crystal, space group, system, method, result
Ba₂CaS₃, "Immm, #71", on the lattice of Ba2SrS3, r²SCAN, lowest optical phonon at the zone centre (negative if imaginary) 34.26 cm⁻¹; mean electronic relative permittivity 4.389; long-wavelength refractive index (mean over directions) 2.095
Sc₂N, "P6₃mc, #186", +3.6% biaxial strain in the (11-20) plane, r²SCAN, lowest optical phonon at the zone centre (negative if imaginary) 45.52 cm⁻¹
Na₂ZnSnSeS₃, "Cm, #8", -, PBEsol, lowest optical phonon at the zone centre (negative if imaginary) 58.75 cm⁻¹
Cu₂RhAl₃, "Cmmm, #65", -, HSE06, lowest optical phonon at the zone centre (negative if imaginary) 85.54 cm⁻¹